DFT results

According to r2SCAN meta-GGA, La6ThO10(O2) (P2/m, No. 10) has a net magnetic moment of 0.0 μB per atom.
According to DFT (PBE), CeZrRe3Os (P-3m1, No. 164) has a volume of 18 Å³ per atom.
According to DD-r2SCANH with spin-orbit coupling, HfNI (hafnium nitride iodide) (P4/nmm, No. 129) has a calculated band gap of 2.9 eV.
At the r2SCAN meta-GGA level, La3MgO5Cl (P4/nmm, No. 129) shows a formation energy of -3.4 eV per atom.
At the VASP (PBEsol with hybrid band edges) level, a crystal of SnO with sodium doping of 10^18.15 per cm³, thermally annealed at 275 °C following 325 °C growth at anion share 1 under hydrogen at 10^−2.5 bar (remark: hydrogen from H2 or its compound with the anion, whichever gives it the lower chemical potential) shows a log10 of the holes per cm³ of 18.09.
According to r2SCAN meta-GGA, LiBaPt (P4/nmm) has a density of 7.62 g/cm³, a cohesive energy of 3.73 eV/atom and a states at Fermi level of 0.485 per eV per atom.
According to r2SCAN+U, scaled to measurement, CdSO4 (cadmium sulphate) (Cmcm, No. 63) has an energy of Mn²⁺'s emission from r2SCAN+U of 2.13 eV.
According to r2SCAN+rVV10, Li2PdGa (F-43m) has a volume of 14 Å³ per atom.
According to r2SCAN meta-GGA, InGe2TaO8 (C2/c, No. 15) has a net magnetic moment of 0.0 μB per atom.
At the r2SCAN+rVV10 level, AgZnF3 (Pm-3m) shows a density of 6.14 g/cm³, an energy above competing phases of 36 meV/atom and a cohesive energy of 3.52 eV/atom.
At the r2SCAN meta-GGA level, Sc on Si's site in 4H-SiC (P63mc) shows a width of the defect's emission band at half its height, at 300 K of 0.40 eV and a defect's Huang-Rhys factor of 4.2.
At the r2SCAN meta-GGA level, BaSrMgSi2 (Amm2) shows a density of 3.59 g/cm³, a cohesive energy of 3.45 eV/atom and a states at Fermi level of 0.13 per eV per atom.